| compound | space group | method | αc (300 K, r²SCAN) [×10⁻⁶ K⁻¹] |
|---|---|---|---|
| Sc3MgRu2 intermetallic | P4/mmm, No. 123 | r2SCAN, quasi-harmonic to first order | 15.0 |